First-principles data

Ca2AgCd (P4/mmm) | PBEsol | single-crystal elastic constant C33: 52.62 GPa | single-crystal elastic constant C44: 26.66 GPa | orientationally averaged unscreened plasma frequency: 5.965 eV | Drude ħω_p (ab-plane component): 6.043 eV | ħω_p,c: 5.806 eV | orientation-averaged ρλ product: 10.39 10⁻¹⁶ Ω m²
tetragonal Ca2 In1 Pt1 (P4/mmm, No. 123) | PBEsol | single-crystal elastic constant C33: 51.54 GPa | single-crystal elastic constant C44: 37.05 GPa | ν_H: 0.315 | longitudinal sound velocity v_l (polycrystalline): 3.443 km s⁻¹ | S-wave velocity of the polycrystalline material: 1.789 km s⁻¹ | elastic-constant Debye temperature T_D: 208.0 K
Ba2NF (R-3m) | r2SCAN | single-crystal elastic constant C33: 73.09 GPa | single-crystal elastic constant C44: 24.77 GPa | ν_H: 0.293 | longitudinal sound velocity v_l (polycrystalline): 3.938 km s⁻¹ | S-wave velocity of the polycrystalline material: 2.132 km s⁻¹ | elastic-constant Debye temperature T_D: 249.5 K
trigonal Co2 Ge2 Zn1 (P-3m1, No. 164) | PBEsol | single-crystal elastic constant C33: 350.8 GPa | single-crystal elastic constant C44: 53.98 GPa | ν_H: 0.316 | longitudinal sound velocity v_l (polycrystalline): 5.430 km s⁻¹ | S-wave velocity of the polycrystalline material: 2.819 km s⁻¹ | elastic-constant Debye temperature T_D: 398.3 K
tetragonal Au2 Mg1 Sn1 Sr1 (I-4m2, No. 119) | PBEsol | single-crystal elastic constant C33: 98.68 GPa | single-crystal elastic constant C44: 24.39 GPa | orientationally averaged unscreened plasma frequency: 5.037 eV | Drude ħω_p (ab-plane component): 5.033 eV | ħω_p,c: 5.045 eV | orientation-averaged ρλ product: 13.20 10⁻¹⁶ Ω m²
rhombohedral Al7 P2 Sb5 (R3m, No. 160) | PBEsol | single-crystal elastic constant C33: 118.7 GPa | single-crystal elastic constant C44: 27.85 GPa | ν_H: 0.274 | empirically predicted hardness H_V: 4.805 GPa | longitudinal sound velocity v_l (polycrystalline): 5.153 km s⁻¹ | S-wave velocity of the polycrystalline material: 2.877 km s⁻¹
hexagonal Al1 Sr2 Zn3 (P-6m2, No. 187) | PBEsol | single-crystal elastic constant C33: 44.38 GPa | single-crystal elastic constant C44: 25.73 GPa | orientationally averaged unscreened plasma frequency: 4.932 eV | Drude ħω_p (ab-plane component): 5.136 eV | ħω_p,c: 4.496 eV | orientation-averaged ρλ product: 12.12 10⁻¹⁶ Ω m²
Pt2AgGa2 (P-3m1) | HSE06 | single-crystal elastic constant C33: 205.9 GPa | single-crystal elastic constant C44: 6.54 GPa | ν_H: 0.450 | longitudinal sound velocity v_l (polycrystalline): 3.612 km s⁻¹ | S-wave velocity of the polycrystalline material: 1.086 km s⁻¹ | elastic-constant Debye temperature T_D: 142.6 K
Zn4SSeTe2 (I-42m) | PBEsol | single-crystal elastic constant C33: 81.03 GPa | single-crystal elastic constant C44: 35.73 GPa | highest Gamma-point phonon wavenumber of the calculated cell: 278.9 cm-1 | ν_H: 0.302 | longitudinal sound velocity v_l (polycrystalline): 4.199 km s⁻¹ | S-wave velocity of the polycrystalline material: 2.237 km s⁻¹
tetragonal Ge1 La1 Mg1 Pd2 (I-4m2, No. 119) | PBEsol | single-crystal elastic constant C33: 110.0 GPa | single-crystal elastic constant C44: 19.70 GPa | orientationally averaged unscreened plasma frequency: 4.217 eV | Drude ħω_p (ab-plane component): 4.718 eV | ħω_p,c: 2.973 eV | orientation-averaged ρλ product: 13.05 10⁻¹⁶ Ω m²
rhombohedral Al1 In1 O3 (R3m, No. 160) | LDA | single-crystal elastic constant C33: 347.8 GPa | single-crystal elastic constant C44: 109.3 GPa | ν_H: 0.305 | longitudinal sound velocity v_l (polycrystalline): 7.459 km s⁻¹ | S-wave velocity of the polycrystalline material: 3.948 km s⁻¹ | elastic-constant Debye temperature T_D: 595.5 K
tetragonal Ba1 P2 Pd2 (I4/mmm, No. 139) | PBEsol | single-crystal elastic constant C33: 75.86 GPa | single-crystal elastic constant C44: 35.83 GPa | orientationally averaged unscreened plasma frequency: 4.681 eV | Drude ħω_p (ab-plane component): 5.248 eV | ħω_p,c: 3.263 eV | orientation-averaged ρλ product: 12.00 10⁻¹⁶ Ω m²
tetragonal Au1 Sr2 (I4/mmm, No. 139) | PBEsol | single-crystal elastic constant C33: 36.92 GPa | single-crystal elastic constant C44: 11.92 GPa | orientationally averaged unscreened plasma frequency: 4.340 eV | Drude ħω_p (ab-plane component): 4.283 eV | ħω_p,c: 4.452 eV | orientation-averaged ρλ product: 15.24 10⁻¹⁶ Ω m²
tetragonal Ag1 Al1 S4 Zn2 (I-42m, No. 121) | PBEsol | single-crystal elastic constant C33: 99.55 GPa | single-crystal elastic constant C44: 38.24 GPa | highest Gamma-point phonon wavenumber of the calculated cell: 441.3 cm-1 | ν_H: 0.338 | longitudinal sound velocity v_l (polycrystalline): 5.288 km s⁻¹ | S-wave velocity of the polycrystalline material: 2.616 km s⁻¹
tetragonal Na1 P1 Pt1 S4 (I4/mcm, No. 140) | PBEsol | single-crystal elastic constant C33: 159.4 GPa | single-crystal elastic constant C44: 8.27 GPa | highest Gamma-point phonon wavenumber of the calculated cell: 571.5 cm-1 | ν_H: 0.262 | longitudinal sound velocity v_l (polycrystalline): 3.268 km s⁻¹ | S-wave velocity of the polycrystalline material: 1.856 km s⁻¹
trigonal Cs1 Ge1 I6 Sb1 (P312, No. 149) | PBEsol | single-crystal elastic constant C33: 10.19 GPa | single-crystal elastic constant C44: 3.94 GPa | ν_H: 0.344 | longitudinal sound velocity v_l (polycrystalline): 1.872 km s⁻¹ | S-wave velocity of the polycrystalline material: 0.913 km s⁻¹ | elastic-constant Debye temperature T_D: 83.75 K
hexagonal ordered Ta0.2Nb0.8N (P-6m2, No. 187) | PBEsol | single-crystal elastic constant C33: 816.7 GPa | single-crystal elastic constant C44: 238.1 GPa | ν_H: 0.223 | longitudinal sound velocity v_l (polycrystalline): 8.201 km s⁻¹ | S-wave velocity of the polycrystalline material: 4.895 km s⁻¹ | elastic-constant Debye temperature T_D: 733.1 K
rhombohedral Ag2 Cl6 Na1 Tl1 (R3, No. 146) | PBEsol | single-crystal elastic constant C33: 39.38 GPa | single-crystal elastic constant C44: 6.52 GPa | ν_H: 0.408 | longitudinal sound velocity v_l (polycrystalline): 3.094 km s⁻¹ | S-wave velocity of the polycrystalline material: 1.217 km s⁻¹ | elastic-constant Debye temperature T_D: 141.8 K
tetragonal Ba1 Ga3 Si1 (I4mm, No. 107) | PBEsol | single-crystal elastic constant C33: 107.5 GPa | single-crystal elastic constant C44: 54.46 GPa | orientationally averaged unscreened plasma frequency: 4.626 eV | Drude ħω_p (ab-plane component): 5.456 eV | ħω_p,c: 2.161 eV | orientation-averaged ρλ product: 23.89 10⁻¹⁶ Ω m²
rhombohedral Cd1 In1 P1 S1 (R3m, No. 160) | PBEsol | single-crystal elastic constant C33: 110.4 GPa | single-crystal elastic constant C44: 21.27 GPa | ν_H: 0.326 | longitudinal sound velocity v_l (polycrystalline): 4.497 km s⁻¹ | S-wave velocity of the polycrystalline material: 2.283 km s⁻¹ | elastic-constant Debye temperature T_D: 260.1 K
Sr2RhAg (P4/mmm) | HISS | single-crystal elastic constant C33: 57.34 GPa | single-crystal elastic constant C44: 19.82 GPa | ν_H: 0.313 | longitudinal sound velocity v_l (polycrystalline): 3.197 km s⁻¹ | S-wave velocity of the polycrystalline material: 1.669 km s⁻¹ | elastic-constant Debye temperature T_D: 185.8 K
tetragonal Si1 Ta2 (I4/mcm, No. 140) | r2SCAN | single-crystal elastic constant C33: 360.0 GPa | single-crystal elastic constant C44: 140.9 GPa | ν_H: 0.278 | longitudinal sound velocity v_l (polycrystalline): 5.373 km s⁻¹ | S-wave velocity of the polycrystalline material: 2.981 km s⁻¹ | elastic-constant Debye temperature T_D: 392.0 K
hexagonal Al3 Ru1 Sn2 Ti3 (P-62m, No. 189) | PBEsol | single-crystal elastic constant C33: 173.4 GPa | single-crystal elastic constant C44: 66.64 GPa | ν_H: 0.310 | longitudinal sound velocity v_l (polycrystalline): 5.373 km s⁻¹ | S-wave velocity of the polycrystalline material: 2.817 km s⁻¹ | elastic-constant Debye temperature T_D: 361.1 K
tetragonal Cu1 Ge1 Si1 Ta1 (P4/nmm, No. 129) | HSE06 | single-crystal elastic constant C33: 252.5 GPa | single-crystal elastic constant C44: 100.8 GPa | ν_H: 0.261 | longitudinal sound velocity v_l (polycrystalline): 5.478 km s⁻¹ | S-wave velocity of the polycrystalline material: 3.117 km s⁻¹ | elastic-constant Debye temperature T_D: 422.9 K